First-principles data

PdFeZr₂ [No. 123] / DFT-r2SCAN / N(E) within ~0.2 eV of EF 0.770 states/eV per atom / average vF 4.276 10⁵ m/s / spin polarization near the Fermi level 0.11 % / largest local magnetic moment (spin contribution) 1.929 μB
gray tin (Sn), substitutional W dopant (WSn), 1 of 32 replaced / DFT-r2SCAN (remark: doubtful: a missing or small moment may come from starting with too little spin, or none) / N(E) within ~0.4 eV of EF 0.235 states/eV per atom
Y2Ir3Rh [R-3m], neutral Y-on-Rh antisite, 24-atom cell, from the pure elements / DFT-r2SCAN / formation energy E_f 2.2 eV
MgCrGaS4 [Imma], As substituting for S (next to 1 Cr, 2 Ga and 1 Mg), 1 in 16 / DFT-PBEsol / largest local magnetic moment (spin contribution) 2.704 μB